Computed values

Q: What does r2SCAN+rVV10 with HSE06 band edges give for a Li-on-Mg antisite (Li_Mg) in LiMg₂InSe₄ [#31]?
A: The unpaired electron count at charge +1 is 0.00, the unpaired electron count at charge 0 is 1 and the unpaired electron count at charge -1 is 0.00.